Computed values

At the r2SCAN meta-GGA level, Cr3Sn2Se6 (C2/m) shows a DOS(EF) (with SOC) of 0.32 per eV per atom.

At the r²SCAN+U shifted to the HSE06 gap level, BaFeMo2O8 (barium iron molybdenum oxide) (C2/m, no. 12) shows a n(0) of 1.97, an ion-clamped dielectric constant of 3.90, an optical constant n at 589 nm of 2.07, a zero-frequency electronic birefringence Δn(0) of 0.031, an optical anisotropy Δn (589 nm) of 0.064 and a direct optical absorption onset E_onset at 1 μm⁻¹ of 2.50 eV.

At the r²SCAN+rVV10 level, K3PtP2 (potassium platinum phosphide) (C2/c, no. 15) shows an optical reflectivity R at 450 nm of 25 %, an optical reflectivity R at 550 nm of 26 %, an optical reflectivity R at 633 nm of 26 % and an optical reflectivity R at 650 nm of 26 %.

According to r2SCAN meta-GGA, the Mg-Zn compound Mg6Zn7 (R-3m, no. 166) has a heat of formation of -0.12 eV atom⁻¹.